First-principles data

tetragonal Y2NiGa [P4/mmm] by r2SCAN meta-GGA => states at the Fermi level per eV per atom of its element (Y 4d) 0.45, states at the Fermi level per eV per atom of its element (Ni 3d) 0.43, states at the Fermi level per eV per atom of its element (Ga 4s) 0.029, states at the Fermi level per eV per atom of its element (Ga 4p) 0.41
tetragonal Ca2NiCuN [P4/mmm] by r2SCAN meta-GGA => states at the Fermi level per eV per atom of its element (Ca 3d) 0.36, states at the Fermi level per eV per atom of its element (Ni 3d) 0.40, states at the Fermi level per eV per atom of its element (Cu 3d) 0.028, states at the Fermi level per eV per atom of its element (N 2p) 0.23
trigonal AgMnSe2 [P-3m1] by r2SCAN meta-GGA => states at the Fermi level per eV per atom of its element (Ag 4d) 0.11, states at the Fermi level per eV per atom of its element (Mn 3d) 0.26, states at the Fermi level per eV per atom of its element (Se 4p) 0.46
triclinic Mg2In4Ga [P1] by r2SCAN meta-GGA => states at the Fermi level per eV per atom of its element (In 5s) 0.12, states at the Fermi level per eV per atom of its element (In 5p) 0.32, states at the Fermi level per eV per atom of its element (Ga 4s) 0.12, states at the Fermi level per eV per atom of its element (Ga 4p) 0.31
tetragonal La3Ni2As2N3 [I4/mmm] by r2SCAN meta-GGA => states at the Fermi level per eV per atom of its element (La 5d) 0.36, states at the Fermi level per eV per atom of its element (La 4f) 0.067, states at the Fermi level per eV per atom of its element (Ni 3d) 0.67, states at the Fermi level per eV per atom of its element (As 4s) 0.032, states at the Fermi level per eV per atom of its element (As 4p) 0.26, states at the Fermi level per eV per atom of its element (N 2p) 0.072
tetragonal Ca5GeSi2 [I4/mcm] by r2SCAN meta-GGA => states at the Fermi level per eV per atom of its element (Ca 3d) 0.15, states at the Fermi level per eV per atom of its element (Ge 4s) 0.002, states at the Fermi level per eV per atom of its element (Ge 4p) 0.22, states at the Fermi level per eV per atom of its element (Si 3p) 0.38
orthorhombic CrB by r2SCAN meta-GGA => states at the Fermi level per eV per atom of its element (Cr 3d) 0.98, states at the Fermi level per eV per atom of its element (B 2p) 0.061
cubic ScIrPtZn [F-43m] by r2SCAN meta-GGA => states at the Fermi level per eV per atom of its element (Sc 3d) 0.19, states at the Fermi level per eV per atom of its element (Ir 5d) 0.21, states at the Fermi level per eV per atom of its element (Pt 5d) 0.23, states at the Fermi level per eV per atom of its element (Zn 3d) 0.005
rhombohedral Y8Ge3BiTe4 [R-3m] by r²SCAN+rVV10 => states at the Fermi level per eV per atom of its element (Te 5p) 0.038
orthorhombic Mn3Ir [Cmcm] by r2SCAN meta-GGA => states at the Fermi level per eV per atom of its element (Mn 3d) 0.32, states at the Fermi level per eV per atom of its element (Ir 5d) 0.32
tetragonal NiPd3Zn4 [I4/mmm] by r2SCAN meta-GGA => states at the Fermi level per eV per atom of its element (Ni 3d) 0.55, states at the Fermi level per eV per atom of its element (Pd 4d) 0.18, states at the Fermi level per eV per atom of its element (Zn 3d) 0.007
orthorhombic Ca8Mg2Sn [Immm] by r2SCAN meta-GGA => states at the Fermi level per eV per atom of its element (Ca 3d) 0.55, states at the Fermi level per eV per atom of its element (Sn 5s) 0.004, states at the Fermi level per eV per atom of its element (Sn 5p) 0.16